Computed values

Zr2S3 in R-3, neutral Zr vacancy (site 1 of 3), 40-atom cell
functional: vdW-DF3-opt1
density of states within about 0.4 eV of the Fermi level: 0.443 states/eV per atom

NbPt₂Se₂STe₃ in Cm
functional: hybrid DFT (HSE06)
density of states within about 0.4 eV of the Fermi level: 0.394 states/eV per atom

Mo₃SnS₄Se₄ in P3m1
functional: DFT (r2SCAN)
density of states within about 0.4 eV of the Fermi level: 0.135 states/eV per atom

CaAgZn₄ in F-43m, neutral Ca antisite on the Ag site, 24-atom supercell
functional: DFT (r2SCAN)
density of states within about 0.4 eV of the Fermi level: 0.346 states/eV per atom

Ca₆LaTe₈ in I4/mmm
functional: r2SCAN+SOC
density of states within about 0.4 eV of the Fermi level: 0.323 states/eV per atom

V₃Co in Pm-3n, Bi-on-vanadium substitution, site fraction 1/24
functional: DFT (PBEsol)
remark: doubtful: the average over energy may be far from the value at the Fermi level itself, and can even change the other way
density of states within about 0.4 eV of the Fermi level: 1.052 states/eV per atom

Ti₂Pt₂S₃Se₅ in Pm, neutral S vacancy (site 1 of 3), 24-atom supercell
functional: HSE06+D3(BJ)
density of states within about 0.4 eV of the Fermi level: 0.116 states/eV per atom

TiIrGe in Pnma, neutral C interstitial, 24-atom cell
functional: DFT (r2SCAN)
density of states within about 0.4 eV of the Fermi level: 0.568 states/eV per atom

Mg₁₂RhIn₃ in P4/mmm, Al-on-In substitution (site 2 of 2), Al doping level: 16.7%
functional: r2SCAN+rVV10
density of states within about 0.4 eV of the Fermi level: 0.412 states/eV per atom

V3Fe in Pm-3n, Co substituting for Fe, 1 in 8
functional: DFT (r2SCAN)
density of states within about 0.4 eV of the Fermi level: 0.774 states/eV per atom

YCu₄ in Fmmm
functional: DFT (r2SCAN)
density of states within about 0.4 eV of the Fermi level: 0.434 states/eV per atom

Sc5Ga2Sn in Fmmm
functional: DFT (PBEsol)
density of states within about 0.4 eV of the Fermi level: 1.101 states/eV per atom

IrCuAl2 in Cmme, Pb substituting for Ir, 25% Pb
functional: DFT (LDA)
density of states within about 0.4 eV of the Fermi level: 0.308 states/eV per atom

YAu₃ in Pmmn, Ga-on-Au substitution (site 1 of 2), site fraction 1/24
functional: hybrid DFT (HSE06)
density of states within about 0.4 eV of the Fermi level: 0.310 states/eV per atom

AuZn5 in P21/m
functional: HSEsol
density of states within about 0.4 eV of the Fermi level: 0.216 states/eV per atom

ScAgZn2 in F-43m
functional: vdW-DF3-opt1
density of states within about 0.4 eV of the Fermi level: 0.431 states/eV per atom